## PSr (P-62m)
DFT (r2SCAN) results
energy of formation: -1.25 eV/atom

## C6CdCs2FeN6 (Fm-3m)
r2SCAN+rVV10 results
energy of formation: -0.20 eV/atom

## ilmenite NaSbO3 (R-3), no spin
DFT (r2SCAN) results
energy of formation: -1.79 eV/atom

## Li2O4TiZn (Pc)
DFT (r2SCAN) results
energy of formation: -2.54 eV/atom

## FH4N-I
DFT (PBE) results
energy of formation: -0.92 eV/atom
experiment: formation enthalpy = -464 kJ/mol (solid, 298 K)

## Cl4Li3Na (I-42m)
r2SCANh results
energy of formation: -2.05 eV/atom

## Cu3F12K3Mn (C2/c)
hybrid DFT (HSE06) results
energy of formation: -2.40 eV/atom

## NaLiBeO2 (Pbcm)
r2SCAN+rVV10 results
energy of formation: -2.19 eV/atom

## AsBrHg3Se (P3)
r2SCAN+rVV10 results
energy of formation: -0.23 eV/atom

## Br5Fe3O2 (Cm)
r2SCAN+U+rVV10 results
energy of formation: -0.84 eV/atom

## Fe3TiO5 (P1)
r2SCAN+U results
energy of formation: -1.97 eV/atom

## O4SSr (I41/a)
DFT (PBE) results
energy of formation: -2.17 eV/atom
experiment: O4SSr (Pnma): formation enthalpy = -1453.1 kJ/mol (298 K)